{"formula": "in-plane S divacancy in free-standing puckered monolayer GeS", "xc": "HSE06", "remark": "the same atoms are lower as another defect; such sites, shapes and spins missed their lab check", "net spin moment (charge +2) [μB]": 0.0, "net spin moment (charge +1) [μB]": 1, "net spin moment (charge 0) [μB]": 0.0, "net spin moment (charge -1) [μB]": 1}
{"formula": "interstitial H near the interface of amorphous HfO2 on amorphous InGaZnO4", "case": "5.6 Å into the amorphous HfO2 from interface 2, bonded to 1 O at charge +1, bonded to 2 Hf at charge -1", "xc": "HSE06", "remark": "one site in one model", "net spin moment (charge state -1) [μB]": 0.00, "length of the H atom's shortest bond, to Hf (charge state -1) [Å]": 1.925, "intrinsic atomic orbital (IAO) charge of the H atom (charge state -1) [e]": -0.26}
{"formula": "O vacancy with added N near the amorphous SiO2/amorphous InGaZnO4 interface (model 2)", "case": "0.5 Å into the a-InGaZnO4 from interface 2", "xc": "HSE06", "remark": "one site in one model", "net spin moment (charge state -1) [μB]": 0.00, "length of the N atom's shortest bond, to Si (charge state -1) [Å]": 1.725, "intrinsic atomic orbital (IAO) charge of the N atom (charge state -1) [e]": -1.17}
{"formula": "O vacancy near an interface of the Hf0.5Zr0.5O2/SiO2/Si(001) stack", "case": "SiO2 side of interface 1 between the upper Si(001) surface and amorphous SiO2, depth 2.2 Å, site coordinated to 2 Si", "xc": "HSE06", "remark": "one site in one model", "net spin moment (charge state +1) [μB]": 1, "shortest distance across the vacancy, Si-Si (charge state +1) [Å]": 2.93, "largest Hirshfeld spin of one atom, on Si (charge state +1) [μB]": 0.61}
{"formula": "N_S adjacent to V_S in the same S plane, free-standing 2H-MoS2 single layer", "xc": "HSE06", "remark": "may be a broken-symmetry spin state; such sites, shapes and spins missed their lab check", "net spin moment (charge +1) [μB]": 0.0}
{"formula": "an N vacancy with added O near the interface of SiO2 on Si3N4", "case": "1.1 Å into the amorphous SiO2 from interface 1", "xc": "HSE06", "remark": "one site in one model", "net spin moment (charge state 0) [μB]": 1, "length of the O atom's shortest bond, to Si (charge state 0) [Å]": 1.611, "intrinsic atomic orbital (IAO) charge of the O atom (charge state 0) [e]": -0.92, "largest Hirshfeld spin of one atom, on Si (charge state 0) [μB]": 0.52}
{"formula": "N vacancy with added O near the interface of pseudomorphic Al0.25Ga0.75N on GaN(0001)", "case": "at a depth of 1.6 Å in GaN, measured from interface 1 between its Ga face (0001) and Al0.25Ga0.75N", "xc": "HSE06", "remark": "one site in one model", "net spin moment (charge state +1) [μB]": 0.00, "length of the O atom's shortest bond, to Ga (charge state +1) [Å]": 2.027, "intrinsic atomic orbital (IAO) charge of the O atom (charge state +1) [e]": -0.70}
{"formula": "C vacancy near the interface of SiO2 on 4H-SiC(11-20)", "case": "3.8 Å past interface 1 into 4H-SiC, position bonded to 4 silicon atoms", "xc": "HSE06", "remark": "one site in one model", "net spin moment (charge state +2) [μB]": 0.00, "shortest distance across the vacancy, Si-Si (charge state +2) [Å]": 3.24}
{"formula": "one Se atom on free-standing graphene with a six-atom hole (one ring) whose 6 rim atoms are replaced by N", "case": "where it lands", "xc": "rev-vdW-DF2 on r2SCAN+rVV10 geometries", "net spin moment [μB]": 0.00}
{"formula": "near-interface oxygen vacancy in a-ZrO2/a-Al2O3", "case": "site with 2 Al and 1 Zr neighbors in amorphous Al2O3, 0.9 Å away from interface 1", "xc": "HSE06", "remark": "one site in one model", "net spin moment (charge state 0) [μB]": 0.00, "shortest distance across the vacancy, Al-Zr (charge state 0) [Å]": 3.19}
{"formula": "oxygen vacancy near the SiO2/Si(111) interface", "case": "z = 2.5 Å into a-SiO2 (z = 0 at interface 2), bonding neighbors: 2 Si", "xc": "HSE06", "remark": "one site in one model", "net spin moment (charge state +1) [μB]": 1, "shortest distance across the vacancy, Si-Si (charge state +1) [Å]": 3.69, "largest Hirshfeld spin of one atom, on Si (charge state +1) [μB]": 0.64}
{"formula": "O vacancy near the SiO2/polar-GaN interfaces", "case": "2.7 Å from the N-face GaN (000-1) interface (interface 2) into the amorphous SiO2, bonded to 2 Si", "xc": "HSE06", "remark": "one site in one model", "net spin moment (charge state +2) [μB]": 0.00, "shortest distance across the vacancy, Si-Si (charge state +2) [Å]": 4.54}
{"formula": "Ir on Pt's site beside a vacancy of Se in free-standing monolayer 1T-PtSe2", "xc": "HSE06", "remark": "may be a broken-symmetry spin state; such sites, shapes and spins missed their lab check", "net spin moment (charge -1) [μB]": 0.0}
{"formula": "O vacancy with added NH near the interface of amorphous HfO2 on amorphous In2O3", "case": "1.0 Å into the a-HfO2 from interface 1", "xc": "HSE06", "remark": "one site in one model; the passivant doesn't stay bonded at the defect; its depth differs with its charge", "net spin moment (charge state +4) [μB]": 2, "largest Hirshfeld spin of one atom, on N (charge state +4) [μB]": 0.98}
{"formula": "near-interfacial V_O defect containing 2 added F atoms, a-Al2O3 on a-SiO2", "case": "1.2 Å into the a-Al2O3 from interface 1", "xc": "HSE06", "remark": "one site in one model", "net spin moment (charge state 0) [μB]": 0.00}
{"formula": "V atom substituting for W in a free-standing 2H-WSe2 monolayer at +2% biaxial strain", "xc": "HSE06", "remark": "such sites, shapes and spins missed their lab check", "net spin moment (charge -1) [μB]": 0.0, "distance from the V atom to its nearest neighbour, Se (charge -1) [Å]": 2.48, "Bader charge of the V atom (charge -1) [e]": 1.31}
{"formula": "V_O with added N near the a-Al2O3/a-InGa3Zn2O8 interface", "case": "1.1 Å into the a-InGa3Zn2O8 from interface 1", "xc": "HSE06", "remark": "one site in one model", "net spin moment (charge state +2) [μB]": 1, "length of the N atom's shortest bond, to O (charge state +2) [Å]": 1.335, "intrinsic atomic orbital (IAO) charge of the N atom (charge state +2) [e]": -0.28, "largest Hirshfeld spin of one atom, on N (charge state +2) [μB]": 0.62}
{"formula": "Se vacancy with added F near the interface of amorphous HfO2 on monolayer WSe2", "case": "interface 1, 1.6 Å deep in the monolayer WSe2", "xc": "HSE06+D3(BJ)", "remark": "one site in one model; its depth differs with its charge", "net spin moment (charge state -2) [μB]": 1, "length of the F atom's shortest bond, to Hf (charge state -2) [Å]": 1.926, "intrinsic atomic orbital (IAO) charge of the F atom (charge state -2) [e]": -0.52, "largest Hirshfeld spin of one atom, on W (charge state -2) [μB]": 0.60}
{"formula": "near-interfacial V_O defect containing 2 added H atoms, a-HfO2 on a-InGaZn4O7", "case": "1.8 Å into the a-HfO2 from interface 1", "xc": "HSE06", "remark": "one site in one model; the passivant doesn't stay bonded at the defect", "net spin moment (charge state +4) [μB]": 0.00}
{"formula": "SiO2 on Si0.5Ge0.5(001) strained to Si", "case": "Si dangling bond (backed by two Si and one Ge, a centre of the Pb family) with B in place of the Si near the interface, 0.9 Å into the Si0.5Ge0.5 from interface 1", "xc": "HSE06", "remark": "one site in one model", "net spin moment (charge state -1) [μB]": 1, "length of the B atom's shortest bond, to Si (charge state -1) [Å]": 1.939, "intrinsic atomic orbital (IAO) charge of the B atom (charge state -1) [e]": -0.78, "largest Hirshfeld spin of one atom, on B (charge state -1) [μB]": 0.45}
{"formula": "oxygen interstitial near the heterointerface of an amorphous Al2O3 film on amorphous InGaZnO4", "case": "5.0 Å from interface 2 in a-Al2O3, coordinated by 2 Al and 1 O in the 0 charge state and by 3 Al in the -2 charge state", "xc": "HSE06", "remark": "one site in one model", "net spin moment (charge state -2) [μB]": 0.00, "length of the O atom's shortest bond, to Al (charge state -2) [Å]": 1.734, "intrinsic atomic orbital (IAO) charge of the O atom (charge state -2) [e]": -0.92}
{"formula": "interstitial K in Si-rich a-SiN:H (13 at.% H)", "case": "charge state q = +1, arithmetic mean over cells", "xc": "r²SCAN", "remark": "the glass is a bond-switching model", "net spin moment (at the transition state of migration) [μB]": 0, "distance from K to its nearest atom (at the transition state of migration) [Å]": 2.17, "strain energy of the glass (at the transition state of migration) [eV]": 4.28}
{"formula": "near-interface O vacancy in Al2O3/4H-SiC(0001)", "case": "amorphous Al2O3 on 4H-SiC(0001) (Si face), interface no. 1, 3.4 Å from the interface into the Al2O3, site with 3 Al nearest neighbours", "xc": "HSE06", "remark": "one site in one model", "net spin moment (charge state 0) [μB]": 0.00, "shortest distance across the vacancy, Al-Al (charge state 0) [Å]": 2.94}
{"formula": "Si dangling bond (backed by one Ge, one O and one Si) with As in place of the Si near the interface of HfO2/SiO2 on Si0.75Ge0.25(001) strained to Si", "case": "0.6 Å from interface 1 into the Si0.75Ge0.25, whose upper (001) face abuts SiO2", "xc": "HSE06", "remark": "one site in one model", "net spin moment (charge state 0) [μB]": 0.00, "length of the As atom's shortest bond, to O (charge state 0) [Å]": 1.828, "intrinsic atomic orbital (IAO) charge of the As atom (charge state 0) [e]": 0.40}
{"formula": "Cl on Se's site in free-standing monolayer 1T-SnSe2", "xc": "HSE06", "remark": "such sites, shapes and spins missed their lab check", "net spin moment (charge +1) [μB]": 0.0, "distance from the Cl atom to its nearest neighbour, Sn (charge +1) [Å]": 2.82, "Bader charge of the Cl atom (charge +1) [e]": -0.67}
{"formula": "C on B's site beside C on N's site in free-standing monolayer h-BN", "xc": "HSE06", "remark": "such sites, shapes and spins missed their lab check", "net spin moment (charge +1) [μB]": 1, "net spin moment (charge 0) [μB]": 0.0, "net spin moment (charge -1) [μB]": 1}
{"formula": "Ti adatom on free-standing monolayer InSe", "xc": "HSE06", "remark": "such sites, shapes and spins missed their lab check", "net spin moment (charge +2) [μB]": 2, "distance from the Ti atom to its nearest neighbour, Se (charge +2) [Å]": 2.60, "height of the Ti atom above the sheet's outer atomic plane (charge +2) [Å]": 1.26, "Bader charge of the Ti atom (charge +2) [e]": 1.36, "net spin moment (charge +1) [μB]": 1, "distance from the Ti atom to its nearest neighbour, Se (charge +1) [Å]": 2.47}
{"formula": "Ge on Sn's site beside a vacancy of S in free-standing monolayer 1T-SnS2", "xc": "HSE06", "remark": "such sites, shapes and spins missed their lab check", "net spin moment (charge -2) [μB]": 0.0, "distance from the Ge atom to its nearest neighbour, S (charge -2) [Å]": 2.21, "Bader charge of the Ge atom (charge -2) [e]": 1.47}
{"formula": "substitutional Pt on the Mo site in freestanding 2H-MoSe2 monolayer", "xc": "HSE06", "remark": "the spin is unsure; such sites, shapes and spins missed their lab check", "net spin moment (charge +2) [μB]": 2, "net spin moment (charge +1) [μB]": 3}
{"formula": "hydrogen interstitial near the heterointerface of an amorphous HfO2 film on amorphous InGa3Zn2O8", "case": "host a-InGa3Zn2O8, depth from interface 1: 1.4 Å, bonded neighbors: 1 O at q = +1, 1 In and 1 Zn at q = -1", "xc": "HSE06", "remark": "one site in one model", "net spin moment (charge state 0) [μB]": 1, "length of the H atom's shortest bond, to Hf (charge state 0) [Å]": 2.432, "intrinsic atomic orbital (IAO) charge of the H atom (charge state 0) [e]": 0.03, "largest Hirshfeld spin of one atom, on H (charge state 0) [μB]": 0.54}
{"formula": "O vacancy with 2 N in place of 2 O beside it near the interface of amorphous Al2O3 on bixbyite In2O3(001)", "case": "0.1 Å into the a-Al2O3 from interface 1", "xc": "HSE06", "remark": "one site in one model", "net spin moment (charge state +3) [μB]": 1, "largest Hirshfeld spin of one atom, on N (charge state +3) [μB]": 0.57}
{"formula": "substitutional As on the S site in freestanding 1T-HfS2 monolayer", "xc": "HSE06", "remark": "such sites, shapes and spins missed their lab check", "net spin moment (charge 0) [μB]": 1, "distance from the As atom to its nearest neighbour, Hf (charge 0) [Å]": 2.73, "Bader charge of the As atom (charge 0) [e]": -0.89, "net spin moment (charge -1) [μB]": 0.0, "distance from the As atom to its nearest neighbour, Hf (charge -1) [Å]": 2.61, "Bader charge of the As atom (charge -1) [e]": -1.22}